[GGA-PBEsol] orthorhombic O3ScY [No. 74]: theoretical direct gap Eg,dir = 3.574 eV
[r2SCAN0] Cd3Zn3SeTe5 [P3m1], at 2 GPa: theoretical direct gap Eg,dir = 2.124 eV
[HSE] monoclinic Cd2SeTe2Zn [No. 8]: theoretical direct gap Eg,dir = 1.575 eV
[HSE] hexagonal AlRbSi [No. 187]: theoretical direct gap Eg,dir = 1.153 eV
[GGA-PBEsol] SnPb2SiO8 [C2/m], on the lattice of SnGe2SiO8: theoretical direct gap Eg,dir = 1.971 eV
[WC] cubic GeMg6O8 [No. 225], under 12 GPa pressure: theoretical direct gap Eg,dir = 4.798 eV
[HSE] monoclinic Ge4PbS2SnTe4 [No. 8]: theoretical direct gap Eg,dir = 0.971 eV
[r2SCAN+SOC] trigonal IrLiTe2 [No. 164], under +2.25% shear between [11-20] and [1-100]: theoretical direct gap Eg,dir = 0.626 eV
[HSE] SrCO3 [R3m], +0.75% uniaxial strain along [0001]: theoretical direct gap Eg,dir = 6.438 eV, total energy per atom referenced to zero strain = 0.009 meV atom⁻¹, longitudinal stress in uniaxial tension (+) or compression (−) = 0.339 GPa
[HSE] rhombohedral CdO [No. 160]: theoretical direct gap Eg,dir = 1.083 eV; vs experiment: CdO (Fm-3m): smallest direct gap 2.3 eV (approximate)
[HSE] YCuSnSe2S [Cc], +2.4% biaxial strain in the (100) plane, other dimensions held: theoretical direct gap Eg,dir = 2.199 eV
[HSE] trigonal Al2InN3 [No. 164], under 1.5 GPa pressure: theoretical direct gap Eg,dir = 4.302 eV